Calculated properties

Within r²SCAN, GaV3C (space group No. 63) is found to have a F_vib(50 K) of 59 meV atom⁻¹, a F_vib(100 K) of 57 meV atom⁻¹, a F_vib(200 K) of 48 meV atom⁻¹, a F_vib(298 K) of 30 meV atom⁻¹, a F_vib(600 K) of -63 meV atom⁻¹ and a F_vib(1000 K) of -243 meV atom⁻¹.
Within r²SCAN, SrGaO4B (space group No. 56) is found to have a F_vib(50 K) of 85 meV atom⁻¹, a F_vib(100 K) of 83 meV atom⁻¹, a F_vib(200 K) of 73 meV atom⁻¹, a F_vib(298 K) of 57 meV atom⁻¹, a F_vib(600 K) of -27 meV atom⁻¹ and a F_vib(1000 K) of -190 meV atom⁻¹.
Within r²SCAN+rVV10, MnCsAs (space group No. 129) is found to have a F_vib(50 K) of 22 meV atom⁻¹, a F_vib(100 K) of 15 meV atom⁻¹, a F_vib(200 K) of -11 meV atom⁻¹, a F_vib(298 K) of -49 meV atom⁻¹, a F_vib(600 K) of -208 meV atom⁻¹ and a F_vib(1000 K) of -480 meV atom⁻¹.
Mg4GeSi (space group No. 123) was studied in r²SCAN, where its F_vib(50 K) equals 40 meV atom⁻¹, its F_vib(100 K) equals 38 meV atom⁻¹, its F_vib(200 K) equals 24 meV atom⁻¹, its F_vib(298 K) equals 1 meV atom⁻¹, its F_vib(600 K) equals -112 meV atom⁻¹ and its F_vib(1000 K) equals -320 meV atom⁻¹.
Ta2O5 (space group Cm) was studied in r²SCAN, where its F_vib(50 K) equals 73 meV atom⁻¹, its F_vib(100 K) equals 71 meV atom⁻¹, its F_vib(200 K) equals 62 meV atom⁻¹, its F_vib(298 K) equals 46 meV atom⁻¹, its F_vib(600 K) equals -37 meV atom⁻¹ and its F_vib(1000 K) equals -202 meV atom⁻¹.
molybdite (molybdenum trioxide) was studied in r²SCAN+rVV10, where its F_vib(50 K) equals 77 meV atom⁻¹, its F_vib(100 K) equals 75 meV atom⁻¹, its F_vib(200 K) equals 66 meV atom⁻¹, its F_vib(298 K) equals 51 meV atom⁻¹, its F_vib(600 K) equals -32 meV atom⁻¹ and its F_vib(1000 K) equals -195 meV atom⁻¹.
Co2O3 (space group Pbca) was studied in r²SCAN+U, where its F_vib(50 K) equals 91 meV atom⁻¹, its F_vib(100 K) equals 90 meV atom⁻¹, its F_vib(200 K) equals 87 meV atom⁻¹, its F_vib(298 K) equals 78 meV atom⁻¹, its F_vib(600 K) equals 21 meV atom⁻¹ and its F_vib(1000 K) equals -107 meV atom⁻¹.
Within r²SCAN+rVV10, ZnPrCsTe3 (space group No. 63) is found to have a F_vib(50 K) of 15 meV atom⁻¹, a F_vib(100 K) of 7 meV atom⁻¹, a F_vib(200 K) of -26 meV atom⁻¹, a F_vib(298 K) of -71 meV atom⁻¹, a F_vib(600 K) of -252 meV atom⁻¹ and a F_vib(1000 K) of -553 meV atom⁻¹.
Within r²SCAN, PtPdTeO6 (space group No. 163) is found to have a F_vib(50 K) of 71 meV atom⁻¹, a F_vib(100 K) of 70 meV atom⁻¹, a F_vib(200 K) of 62 meV atom⁻¹, a F_vib(298 K) of 47 meV atom⁻¹, a F_vib(600 K) of -35 meV atom⁻¹ and a F_vib(1000 K) of -197 meV atom⁻¹.
Within r²SCAN, AgCuGa2O4 (space group P-6m2) is found to have a F_vib(50 K) of 63 meV atom⁻¹, a F_vib(100 K) of 61 meV atom⁻¹, a F_vib(200 K) of 50 meV atom⁻¹, a F_vib(298 K) of 32 meV atom⁻¹, a F_vib(600 K) of -60 meV atom⁻¹ and a F_vib(1000 K) of -238 meV atom⁻¹.
Within r²SCAN, CuAgF4 (space group No. 14) is found to have a F_vib(50 K) of 44 meV atom⁻¹, a F_vib(100 K) of 41 meV atom⁻¹, a F_vib(200 K) of 26 meV atom⁻¹, a F_vib(298 K) of 1 meV atom⁻¹, a F_vib(600 K) of -114 meV atom⁻¹ and a F_vib(1000 K) of -326 meV atom⁻¹.
Within r²SCAN+rVV10, Al4Sb3As (space group No. 215) is found to have a F_vib(50 K) of 38 meV atom⁻¹, a F_vib(100 K) of 34 meV atom⁻¹, a F_vib(200 K) of 17 meV atom⁻¹, a F_vib(298 K) of -10 meV atom⁻¹, a F_vib(600 K) of -136 meV atom⁻¹ and a F_vib(1000 K) of -360 meV atom⁻¹.